{"compound": "ordered ReS₁.₂₅Se₀.₇₅", "space_group": "Pm, #6", "system": "-4.5% biaxial strain in the (001) plane, other dimensions held", "method": "PBE+D3(BJ)", "density of states N(E) averaged over approximately EF ± 0.4 eV [states/eV per atom]": 0.300, "ΔE vs. the undeformed cell [meV atom⁻¹]": 63.38, "average in-plane stress (σxx + σyy)/2 (tensile > 0) [GPa]": -12.86}